Task: estimate the r2SCAN+SOC result for a neutral Pt monovacancy (site 3 of 3) in tetragonal Y2Pt4NiAl3 in P-4m2 (30-atom host supercell).
Answer: DOS within ~0.4 eV of EF 0.493 states/eV per atom

Q: What does DFT-PBEsol give for the tetragonal Ir2Rh(110) surface in I4/mmm (9.5 Å thin film)?
A: The DOS within ~0.2 eV of EF is 1.220 states/eV per atom.

Task: estimate the MACE-MPA-0 (machine-learned potential) result for Sc2GeO5 in I41/amd.
Answer: E_form -2.99 eV per atom

Q: What does PET-MAD-S 1.6 (machine-learned potential) give for the (100) surface of AgCuZn2 in I-4m2 (9.3 Å film)?
A: The surface energy is 1.24 J m-2.

Q: What does DFT-PBEsol give for hexagonal Zr4AuGaN2 in P-6m2?
A: The E_form is -1.24 eV per atom.

Task: estimate the PBEsol+DMFT result for the L21 NbCo2Al(110) surface (4.2 Å thin film).
Answer: highest long-lived on-site d-electron moment in the paramagnetic (PM) phase 0.206 Bohr magnetons, largest unscreened (instantaneous) d-shell local moment 1.751 Bohr magnetons and quasiparticle mass renormalisation 1.284

Task: estimate the HSE12 result for the hexagonal Ta2RuFe3(10-10) surface in P63/mmc (8.2 Å thin film) (remark: doubtful: it includes the strain energy of another functional's geometry).
Answer: surface energy 2.46 J m-2

Q: What does DFT-r2SCAN give for a neutral Ge monovacancy in tetragonal ZrCuGaGe in P4/nmm (32-atom cell, μi = μi(pure element))?
A: The formation energy is 2.58 eV.